{"formula": "Y3AlN", "sg": "Pm-3m", "xc": "HSE06 hybrid DFT", "density of states within about 0.4 eV of the Fermi energy [states/eV per atom]": 0.341, "maximum zone-centre vibrational frequency of the computational cell [1/cm]": 432.9}
{"formula": "AlB2-type TaB2", "sg": "P6/mmm", "xc": "vdW-DF-cx", "density of states within about 0.4 eV of the Fermi energy [states/eV per atom]": 0.335}
{"formula": "Ir3TiSc2", "sg": "P2/m, No. 10", "xc": "HSE06 hybrid DFT", "density of states within about 0.4 eV of the Fermi energy [states/eV per atom]": 0.303}
{"formula": "hcp cobalt", "xc": "WC", "density of states within about 0.4 eV of the Fermi energy [states/eV per atom]": 1.028, "spin polarization near E_F [%]": -38.88, "largest local magnetic moment (spin contribution) [μ_B]": 1.624, "experimental value": "ordered moment = 1.72 μB (for Co, 0 K, neutron diffraction)"}
{"formula": "Lu8Si5C", "sg": "I-4, No. 82", "xc": "r2SCAN+D3(BJ)", "density of states within about 0.4 eV of the Fermi energy [states/eV per atom]": 0.307}
{"formula": "NbTi2C2Si", "sg": "P6_3mc, No. 186", "xc": "WC", "density of states within about 0.4 eV of the Fermi energy [states/eV per atom]": 0.324}
{"formula": "CdZn3Ca4Si4", "sg": "Imm2, No. 44", "xc": "vdW-DF-C09", "density of states within about 0.4 eV of the Fermi energy [states/eV per atom]": 0.268}
{"formula": "BiNb6Sb", "sg": "Pm-3, No. 200", "xc": "DFT-LDA", "density of states within about 0.4 eV of the Fermi energy [states/eV per atom]": 0.706, "Voigt–Reuss–Hill shear modulus [GPa]": 85.05, "Young's modulus (Voigt–Reuss–Hill average) [GPa]": 222.1, "maximum zone-centre vibrational frequency of the computational cell [1/cm]": 236.0, "isotropic Poisson ratio (VRH)": 0.306, "polycrystalline P-wave velocity [km s⁻¹]": 5.424}
{"formula": "L10 CrPt", "sg": "P4/mmm", "xc": "SCAN", "density of states within about 0.4 eV of the Fermi energy [states/eV per atom]": 0.988, "largest local magnetic moment (spin contribution) [μ_B]": 2.847, "experimental value": "CrPt (CuAuI type, P4/mmm): ordered moment = 2.24 μB (for Cr, 300 K, atomically ordered)"}
{"formula": "Sc3SiTe2", "sg": "C2/m, No. 12", "xc": "DFT-LDA", "density of states within about 0.4 eV of the Fermi energy [states/eV per atom]": 0.438}
{"formula": "BaSrIn2O6", "sg": "Fm-3m", "xc": "DFT-LDA", "density of states within about 0.4 eV of the Fermi energy [states/eV per atom]": 0.758, "Voigt–Reuss–Hill shear modulus [GPa]": 56.59, "Young's modulus (Voigt–Reuss–Hill average) [GPa]": 147.7, "maximum zone-centre vibrational frequency of the computational cell [1/cm]": 702.2, "isotropic Poisson ratio (VRH)": 0.305, "polycrystalline P-wave velocity [km s⁻¹]": 5.554}
{"formula": "Al2Nb", "sg": "P6/mmm, No. 191", "xc": "HSE06 hybrid DFT", "density of states within about 0.4 eV of the Fermi energy [states/eV per atom]": 0.538}